amorphous In-Ga-Zn oxide (In:Ga:Zn = 2:1:3), O atom (bonded to 1 In and 2 Zn; to 2 In and 2 Zn without the defect; 3.15 Å from the defect) at an O vacancy (charge 0; the missing O was bonded to 1 In, 1 Ga and 2 Zn; nearest metals Zn at 1.7 Å, In at 1.7 Å, Ga at 2.0 Å, Zn at 2.4 Å and Zn at 3.5 Å) by DFT-r2SCAN (remark: such values missed their lab check; a learned potential made the glass; it may ionize in a larger cell; includes a lasting rearrangement of the glass) => ¹⁷O C_Q 4.02 MHz, EFG tensor asymmetry 0.70
a-InGaZnO (In:Ga:Zn = 5:1:3), O atom (bonded to 2 Ga and 2 Zn; 3.80 Å from the defect) at an O vacancy holding one H (charge -1; as H on metal; the missing O was bonded to 1 Ga and 2 Zn; nearest metals Zn at 2.0 Å, Zn at 2.0 Å, Ga at 2.1 Å, In at 2.6 Å and Ga at 3.3 Å) by DFT-r2SCAN (remark: such values missed their lab check; a learned potential made the glass; metals trap two of the electrons, and in HSE06 such forms are almost never as stable as charge +1) => ¹⁷O C_Q 3.33 MHz, EFG tensor asymmetry 0.81
a-InGaZnO4 model prepared by cooling at 3 K/ps, O atom (bonded to 2 In and 1 Ga; 1.84 Å from the defect) at an O vacancy holding two H (charge +2; as one H on metal and a hydroxyl; the missing O was bonded to 3 Ga; nearest metals Ga at 1.6 Å, Ga at 2.1 Å, Ga at 2.7 Å, Ga at 2.9 Å and In at 3.4 Å) by DFT-r2SCAN (remark: such values missed their lab check; a learned potential made the glass; includes a lasting rearrangement of the glass) => ¹⁷O C_Q -5.23 MHz, EFG tensor asymmetry 0.38
a-InGaZnO (In:Ga:Zn = 4:1:1), O atom (bonded to 4 In; 3.34 Å from the defect) at interstitial H (charge -1; as H on metal; nearest metals In at 1.7 Å, In at 2.1 Å, In at 3.1 Å, Ga at 3.2 Å and Ga at 3.4 Å) by DFT-r2SCAN (remark: such values missed their lab check; a learned potential made the glass; usually not the lowest form at this charge) => ¹⁷O C_Q 1.45 MHz, EFG tensor asymmetry 0.67
amorphous In-Zn oxide (In:Zn = 1:1), O atom (bonded to 4 Zn; 2.44 Å from the defect) at interstitial H (charge -1; as a hydroxyl; nearest metals Zn at 2.4 Å, Zn at 2.6 Å, Zn at 2.7 Å, Zn at 2.7 Å and Zn at 2.9 Å) by HSE06 on r²SCAN geometries (remark: such values missed their lab check; a learned potential made the glass; it may ionize in a larger cell; metals trap two of the electrons, and in HSE06 such forms are almost never as stable as charge +1; includes a lasting rearrangement of the glass) => ¹⁷O C_Q 2.13 MHz
amorphous oxide of Ga and Zn in the atomic ratio 2:1, O atom (bonded to 2 Ga and 1 Zn; 2.42 Å from the defect) at interstitial H (charge -1; as H on metal; nearest metals Ga at 1.6 Å, Ga at 1.9 Å, Ga at 2.6 Å, Zn at 2.7 Å and Zn at 3.2 Å) by LAK on r²SCAN geometries (remark: such values missed their lab check; a learned potential made the glass; usually not the lowest form at this charge; the sign means little, as η is near 1) => ¹⁷O C_Q 3.52 MHz
amorphous oxide of Ga and Zn in the atomic ratio 1:2, O atom (bonded to 1 Ga and 2 Zn at 1.84 to 1.99 Å), undefected host, quenched structure no. 1 by r²SCAN with semicore states (remark: such values missed their lab check; a learned potential made the glass) => ¹⁷O C_Q 3.54 MHz
amorphous oxide of In and Zn in the atomic ratio 1:3, O atom (bonded to 1 In and 3 Zn; 3.36 Å from the defect) at interstitial H (charge +1; as a hydroxyl; nearest metals Zn at 2.5 Å, In at 2.6 Å, Zn at 2.6 Å, Zn at 2.6 Å and Zn at 2.6 Å) by HSE06 on r²SCAN geometries (remark: such values missed their lab check; a learned potential made the glass) => ¹⁷O C_Q -3.56 MHz
amorphous oxide of In and Zn in the atomic ratio 2:1, O atom (bonded to 4 In; 2.60 Å from the defect) at an O vacancy (charge +2; the missing O was bonded to 3 In and 1 Zn; nearest metals Zn at 1.9 Å, In at 2.3 Å, In at 2.6 Å, In at 2.7 Å and In at 3.2 Å) by DFT-r2SCAN (remark: such values missed their lab check; a learned potential made the glass) => ¹⁷O C_Q 4.23 MHz, EFG tensor asymmetry 0.40
amorphous In-Ga-Zn oxide (In:Ga:Zn = 1:3:2), O atom (bonded to 1 In, 1 Ga and 1 Zn; 2.95 Å from the defect) (the higher in coupling of 2 such) at an O vacancy holding one H (charge +1; as H on metal; the missing O was bonded to 2 In, 1 Ga and 1 Zn; nearest metals Ga at 1.7 Å, In at 2.1 Å, In at 2.6 Å, Zn at 2.6 Å and Ga at 3.7 Å) by DFT-r2SCAN (remark: such values missed their lab check; a learned potential made the glass) => ¹⁷O C_Q 5.99 MHz, EFG tensor asymmetry 0.20
amorphous Ga-Zn oxide (Ga:Zn = 1:1), O atom (bonded to 3 Ga and 1 Zn at 1.81 to 2.32 Å), defect-free, quenched sample 1 by HSE06 on r²SCAN geometries (remark: such values missed their lab check; a learned potential made the glass) => ¹⁷O C_Q -3.27 MHz
amorphous oxide of In and Ga in the atomic ratio 1:5, O atom (bonded to 3 Ga; 2.88 Å from the defect) at an O vacancy holding one H (charge +1; as H on metal; the missing O was bonded to 1 In and 2 Ga; nearest metals Ga at 1.8 Å, In at 2.2 Å, Ga at 2.3 Å, Ga at 3.4 Å and Ga at 3.7 Å) by LAK on r²SCAN geometries (remark: such values missed their lab check; a learned potential made the glass) => ¹⁷O C_Q 4.77 MHz
amorphous oxide of In and Ga in the atomic ratio 1:1, O atom (bonded to 2 In and 1 Ga at 1.93 to 2.13 Å), undefected host, quenched structure no. 3 by DFT-r2SCAN (remark: such values missed their lab check; a learned potential made the glass) => ¹⁷O C_Q 5.62 MHz, EFG tensor asymmetry 0.35
a-InGaZnO (In:Ga:Zn = 1:1:2), O atom (neighbours Zn at 1.92 Å (which has 4 O), Zn at 1.97 Å (6 O), In at 2.12 Å (5 O), Ga at 2.17 Å (6 O); 2.95 Å from the defect) at an O vacancy (charge 0; the missing O was bonded to 1 In, 1 Ga and 2 Zn; nearest metals Zn at 1.8 Å, Ga at 2.1 Å, In at 2.5 Å, Zn at 2.6 Å and Zn at 2.9 Å) by DFT-r2SCAN (remark: such values missed their lab check; a learned potential made the glass) => ¹⁷O C_Q 2.87 MHz, EFG tensor asymmetry 0.22
a-InGaZnO (In:Ga:Zn = 2:1:2), O atom (bonded to 2 In and 2 Zn; 2.48 Å from the defect) at an O vacancy (charge +2; the missing O was bonded to 3 In; nearest metals In at 2.5 Å, In at 2.5 Å, In at 2.5 Å, In at 3.3 Å and Zn at 3.4 Å) by DFT-r2SCAN (remark: such values missed their lab check; a learned potential made the glass; includes a lasting rearrangement of the glass) => ¹⁷O C_Q -1.66 MHz, EFG tensor asymmetry 0.62
amorphous In-Ga-Zn oxide (In:Ga:Zn = 3:1:2), O atom (bonded to 2 In and 2 Zn at 1.94 to 2.42 Å), defect-free, quenched sample 2 by LAK on r²SCAN geometries (remark: such values missed their lab check; a learned potential made the glass) => ¹⁷O C_Q -2.56 MHz
amorphous In-Zn oxide (In:Zn = 1:2), O atom (of a hydroxyl; neighbours Zn at 2.04 Å (which has 4 O), Zn at 2.06 Å (3 O), Zn at 2.10 Å (5 O); H at 0.970 Å; 0.97 Å from the defect) at interstitial H (charge -1; as a hydroxyl; nearest metals Zn at 2.5 Å, Zn at 2.5 Å, Zn at 2.6 Å, Zn at 2.6 Å and In at 2.7 Å) by DFT-r2SCAN (remark: such values missed their lab check; a learned potential made the glass; it may ionize in a larger cell; metals trap two of the electrons, and in HSE06 such forms are almost never as stable as charge +1) => ¹⁷O C_Q -6.58 MHz, EFG tensor asymmetry 0.26
amorphous In-Ga oxide (In:Ga = 3:1), O atom (bonded to 4 In at 2.09 to 2.31 Å) (the higher in coupling of 2 such), defect-free, quenched sample 1 by HSE06 on r²SCAN geometries (remark: such values missed their lab check; a learned potential made the glass; the sign means little, as η is near 1) => ¹⁷O C_Q 2.36 MHz
a-InGaZnO (In:Ga:Zn = 10:1:1), O atom (bonded to 3 In and 1 Zn; 2.59 Å from the defect) at interstitial H (charge -1; as H on metal; nearest metals In at 2.0 Å, In at 2.0 Å, In at 2.5 Å, In at 3.0 Å and Zn at 3.1 Å) by LAK on r²SCAN geometries (remark: such values missed their lab check; a learned potential made the glass; usually not the lowest form at this charge) => ¹⁷O C_Q -2.53 MHz
amorphous oxide of Ga and Zn in the atomic ratio 1:5, O atom (bonded to 1 Ga and 2 Zn; 2.78 Å from the defect) at interstitial H (charge -1; as H on metal; nearest metals Ga at 1.6 Å, Zn at 2.0 Å, Zn at 2.8 Å, Zn at 2.9 Å and Zn at 3.1 Å) by DFT-r2SCAN (remark: such values missed their lab check; a learned potential made the glass; usually not the lowest form at this charge; includes a lasting rearrangement of the glass; the sign means little, as η is near 1) => ¹⁷O C_Q -3.63 MHz, EFG tensor asymmetry 0.92
a-InGaZnO (In:Ga:Zn = 1:3:6), O atom (bonded to 1 In and 2 Zn at 1.92 to 2.04 Å), undefected host, quenched structure no. 4 by r²SCAN with semicore states (remark: such values missed their lab check; a learned potential made the glass) => ¹⁷O C_Q 3.70 MHz
amorphous oxide of In and Ga in the atomic ratio 2:1, O atom (bonded to 3 In and 1 Ga; to 4 In without the defect; 2.70 Å from the defect) at interstitial H (charge -1; as H on metal; nearest metals In at 1.9 Å, In at 1.9 Å, In at 2.8 Å, In at 3.0 Å and In at 3.3 Å) by HSE06 on r²SCAN geometries (remark: such values missed their lab check; a learned potential made the glass; usually not the lowest form at this charge; includes a lasting rearrangement of the glass) => ¹⁷O C_Q -1.90 MHz
a-InGaZnO (In:Ga:Zn = 1:2:1), O atom (bonded to 3 Ga at 1.87 to 1.96 Å), undefected host, quenched structure no. 1 by HSE06 on r²SCAN geometries (remark: such values missed their lab check; a learned potential made the glass) => ¹⁷O C_Q 4.48 MHz
a-InGaZnO (In:Ga:Zn = 5:1:6), O atom (bonded to 4 In; 3.56 Å from the defect) at an O vacancy (charge +2; the missing O was bonded to 4 In; nearest metals In at 1.7 Å, In at 2.1 Å, In at 2.3 Å, In at 2.5 Å and Zn at 3.2 Å) by LAK on r²SCAN geometries (remark: such values missed their lab check; a learned potential made the glass; includes a lasting rearrangement of the glass) => ¹⁷O C_Q 3.22 MHz